Computed values

Li2ReCl6, neutral Re-on-Li antisite in a sheet, 36-atom cell, from the pure elements by PBE => formation energy 5.72 eV
SnGaCa₂ in Amm2, neutral V_Ga, 28-atom supercell, elemental reference states by PBEsol => formation energy 1.38 eV
FeMnV₂ in P4/mmm, neutral Fe_V, 32-atom supercell, elemental reference states by PBEsol => formation energy 0.45 eV
BiTeI in P3m1, neutral I_Te, 27-atom supercell, elemental reference states by MACE-MPA-0+D3(BJ) (machine-learned potential) => formation energy -0.35 eV
NbMoS2Se2 in P-6m2, neutral S vacancy, 24-atom cell, from the pure elements by LDA (remark: doubtful: it includes the strain energy of another functional's geometry) => formation energy 2.99 eV
ordered Sn₁.₅Ge₁.₅N₄ in R3, neutral V_N (next to 3 Sn), 28-atom supercell, elemental reference states by PET-OMat-S (machine-learned potential) => formation energy 0.30 eV
WMoSe4 in P-6m2, neutral Se vacancy (next to 3 Mo), 24-atom cell, from the pure elements by PET-OMat-S (machine-learned potential) (remark: doubtful: it includes the strain energy of another functional's geometry) => formation energy 2.72 eV
ordered K₀.₅Na₀.₅LiSe in P4mm, neutral V_Se (site 2 of 2), 24-atom supercell, elemental reference states by r²SCAN (remark: doubtful: it includes the strain energy of another functional's geometry) => formation energy 4.83 eV
SnCu₃ in P6₃/mmc, neutral Nᵢ, 24-atom simulation cell, Cu-rich chemical potentials by PBEsol => formation energy 2.33 eV
CdSnO3 in C2/m, neutral Sn-on-Cd antisite, 30-atom cell, from the pure elements by rSCAN (remark: doubtful: it includes the strain energy of another functional's geometry) => formation energy 0.39 eV
ZrGeTe₄ in Cmc2₁, neutral V_Zr, 36-atom supercell, elemental reference states by MACE-MPA-0 (machine-learned potential) => formation energy 3.99 eV
ordered Sn₀.₅Si₀.₅O₂ in P4̄2₁m, neutral Sn_Si, 24-atom supercell, elemental reference states by SCAN (remark: doubtful: it includes the strain energy of another functional's geometry) => formation energy 3.69 eV
ordered WS₁.₅Te₀.₅ in P3m1, neutral Teᵢ, 24-atom supercell, elemental reference states by PBE (remark: doubtful: it includes the strain energy of another functional's geometry) => formation energy 6.22 eV
In5AlP6 in P3m1, neutral P vacancy (site 3 of 6), 36-atom cell, from the pure elements by PBE (remark: doubtful) => formation energy 3.44 eV
SrCu2S2 in I4/mmm, neutral H interstitial, 45-atom cell, from the pure elements by r²SCAN (remark: doubtful: it includes the strain energy of another functional's geometry) => formation energy 1.78 eV
ordered Cd₀.₂Zn₀.₈Se in Cm, neutral V_Se (site 4 of 5), 30-atom supercell, elemental reference states by PET-OMat-S (machine-learned potential) => formation energy 3.56 eV
AlZr₂N MAX phase, neutral V_Al, 32-atom supercell, elemental reference states by PET-OMat-S (machine-learned potential) => formation energy 2.57 eV
NiCo₂Si₆ in I4/mmm, neutral Si_Co, 45-atom supercell, elemental reference states by PBE+rVV10L (remark: doubtful: it includes the strain energy of another functional's geometry) => formation energy 2.85 eV
ordered Ge₀.₅Si₂.₅N₄ in F4̄3m, neutral V_N (next to 4 Si), 28-atom supercell, elemental reference states by PBEsol => formation energy 5.25 eV
ordered Sn₀.₂₅Si₀.₇₅O₂ in Immm, neutral V_O (site 2 of 3), 36-atom supercell, elemental reference states by MACE-MPA-0 (machine-learned potential) => formation energy 4.30 eV
InLiO₂ in P4/nmm, neutral Liᵢ, +1.5% biaxial strain in the (001) plane of the ordered structure, 32-atom supercell, referenced to the pure elements by PBE+D3(BJ) => formation energy -1.47 eV
ordered In₀.₇₅Ga₀.₂₅Te₀.₅Se₀.₅ in P3m1, neutral V_Se (next to 3 In), 32-atom supercell, elemental reference states by PBE+D3(BJ) => formation energy 2.43 eV
ordered MgSn₀.₅Si₀.₅N₂ in I4̄, neutral V_Mg (site 2 of 2), 32-atom supercell, elemental reference states by PET-OMat-S+D3(BJ) (machine-learned potential) => formation energy 5.85 eV
Zr₂HfN₃ in P3̄m1, neutral Nᵢ, 24-atom supercell, elemental reference states by PBE => formation energy 2.93 eV